Simulation summary

CoMn in P4/mmm; PET-OMat-S (machine-learned potential) (remark: doubtful: the cell and its end members may not have kept one structure); mixing energy relative to Mn and Co in the Fm-3m structure: -9.241 meV per atom